RPBE at r²SCAN's lattice gives the Si_Ga–O_i pair in GaInO4Zn (P2/m) (Ga and Zn ordered in rows, charge -1, C1 symmetry) an average Si–O bond length over 4 bonds to the defect Si of 1.699 Å and a 2nd shortest O–Si bond length at the defect of 1.699 Å. PBEsol ΔSCF on r²SCAN+rVV10 geometries gives a surface O atom (bonded to 2 Si, and to Ta of the adsorbate; 0.9 Å below the adsorbate-free surface's top heavy atom) beside intact adsorbed TaCl5 on amorphous SiO2 with 4.1 Si-CH3 per nm² (coverage 0.69 per nm²) (remark: its lab check passed, but had no case like this; one small patch, and a learned potential made the glass) an O 1s binding energy (referenced to the vacuum level of the adsorbate-free surface, calibrated to one measured line) of 537.71 eV and an E_B(O 1s) − E_B(substrate O 1s) of 0.40 eV. HSE06-D3//r²SCAN+rVV10 predicts that Ta(NMe2)5 adsorbed on bare monoclinic HfO2(-111) (coverage 0.76 per nm², intact) (remark: not checked against measurements; partly dissociated, with a bond stretched by over 18%) has an energy of adsorption, negative when adsorption is favorable of -2.80 eV. rev-vdW-DF2 gives the surface step CH3CNC* + O* → CH2CNC* + OH* on the (0001) face of ruthenium a C–H distance in the transition state, breaking bond of 1.45 Å, a H–O distance in the transition state, forming bond of 1.24 Å, a ν_imag of the transition state (magnitude, slab frozen) of 1401 1/cm, a q_Bader(ads) at the TS of -1.55 e and an E_ZPE(TS) − E_ZPE(IS) of -0.14 eV.